DFT results

[HSE06 hybrid DFT] Ti2MoAlN2 (Imm2), at 16 GPa: volume per atom = 11 Å^3/atom
[OFR2] Ta2Si3C5 (P3m1, no. 156): volume per atom = 12 Å^3/atom
[PET-OMat-S+D3(BJ) (machine-learned potential)] B7N5P2 (I-4m2, no. 119), P = 5 GPa: volume per atom = 7 Å^3/atom
[r²SCAN+SOC] CrTa3 (P4/mmm, no. 123), (100)-plane biaxial strain: +1%: volume per atom = 17 Å^3/atom